- SiO₂(101) (α-cristobalite, single SiOH: 4.9 nm⁻²), C atom (in C4H11N2Sb; bonded to 2 H and N) of the adsorbed product of the step O-Sb(NMe2)2* + H → O-Sb(NMe2)(NMeCH2)* + H2 (earlier: Sb(NMe2)3 binds at O-H and loses NMe2 as HNMe2), coverage = 0.61/nm2: r²SCAN on r²SCAN+rVV10 geometries (remark: the product may have lower forms; less sure, as electrons probably drifted into a level that the hole pulls down) C Bader charge (core-hole state, incl. hole charge) -0.63 e, local spin moment of C in the presence of the core hole 0.28 μ_B, number of electrons gained by the adsorbate on core-hole formation from Bader analysis, which overestimates the charge transfer 0.11
- 4H-silicon carbide (P6₃mc, no. 186), aluminum–carbon complex (Al_Si–C_Si), 4H polytype, -1 charge state, Si site with 4 C neighbors at 1.88–1.89 Å: r²SCAN Bader charge of one C atom 3.4 Å from the defect center -2.78 e, Si Bader charge (mean of 2 atoms, 3.5 Å from defect centre) 2.73 e, Si Bader charge (mean of 2 atoms, 4.0 Å from defect centre) 2.71 e, Si Bader charge (mean of 2 atoms, 4.1 Å from defect centre) 2.74 e, Bader charge of one Si atom 4.5 Å from the defect center 2.71 e
- hydroxylated α-Al2O3(0001), with 15.3 bridging OH per nm², C atom (in a molecule with no bond to the surface; bonded to 2 H, C and P) of intact adsorbed BuPO3H2, coverage 0.73 per nm²: r²SCAN on r²SCAN+rVV10 geometries C Bader charge (ground state) -0.67 e, C Bader charge (core-hole state, incl. hole charge) -1.38 e, number of electrons gained by the adsorbate on core-hole formation from Bader analysis, which overestimates the charge transfer 0.08
- pristine Cu(111), C atom (bonded to 3 H and N; one of 4 alike) of intact adsorbed SiH2(NMe2)2, coverage = 1.14/nm2: r²SCAN on r²SCAN+rVV10 geometries C Bader charge (ground state) 0.37 e, max–min spread in initial-state C 1s chemical shifts among like atoms 0.16 eV
- pristine W(110), C atom (in CH3N; bonded to 3 H and N) of the adsorbed product of the step NMe2* → NMe* + CH3* (earlier: NMe2 is adsorbed alone), coverage = 0.88/nm2: r²SCAN on r²SCAN+rVV10 geometries (remark: the product may have lower forms) C Bader charge (ground state) 0.29 e, C Bader charge (core-hole state, incl. hole charge) -0.76 e, number of electrons gained by the adsorbate on core-hole formation from Bader analysis, which overestimates the charge transfer 0.53
- fluorinated (1̄11) facet of m-HfO₂ (θ_F = 18.3 nm⁻²), C atom (bonded to H and 2 C; one of 4 alike) of intact adsorbed benzotriazole, coverage = 0.76/nm2: r²SCAN on r²SCAN+rVV10 geometries (remark: the surface is metastable, as it has a lower form; a bond of the surface opens) C Bader charge (ground state) 0.05 e, C Bader charge (core-hole state, incl. hole charge) -1.21 e, number of electrons gained by the adsorbate on core-hole formation from Bader analysis, which overestimates the charge transfer 0.10, max–min spread in initial-state C 1s chemical shifts among like atoms 0.26 eV